| formula | symmetry | functional | remark | magnetic moment per atom [Bohr magnetons per atom] |
|---|---|---|---|---|
| SnAuPt4CoCa | P4/mmm | DFT (r2SCAN) | the magnetic order is undecided | 0.33 |
| HgAl2Te4 | Pmn21 | DFT (r2SCAN) | - | 0.00 |
| WNaO2N | P212121 | HSE06+D3 | - | 0.00 |
| La4IrCu2Si3HCl | P3m1 | DFT (r2SCAN) | the magnetic order is undecided | 0.05 |
| Pd7Ni6W5 | Pmmm | DFT (r2SCAN) | - | 0.00 |
| ordered In1.25Ga0.75O3 | P63/mmc | hybrid DFT (HSE06) | - | 0.00 |
| Cu16BiY7O32 | P2 | hybrid DFT (HSE06) | - | 0.00 |
| Li29Mg2O(CN2)15(NH2) | Cm | DFT (r2SCAN) | - | 0.00 |
| AlLu2Tl3Cl18 | P21212 | DFT (r2SCAN) | - | 0.00 |
| LiCaLuMg3N4 | P21/m | DFT (r2SCAN) | - | 0.00 |
| MnZrN | P4/nmm | DFT (r2SCAN) | - | 0.00 |
| Rb2WSb6O24I2 | P-3m1 | HSE06+D3 | - | 0.00 |
| Ti7Si3N9 | P3m1 | DFT (r2SCAN) | - | 0.00 |
| RuLiO2 | C2/m | DFT (r2SCAN) | - | 0.00 |
| Ac6O5I6 | Pmm2 | rev-vdW-DF2 | - | 0.00 |
| Fe4Th3CeSi4 | P4mm | DFT (r2SCAN) | the magnetic order is undecided | 0.07 |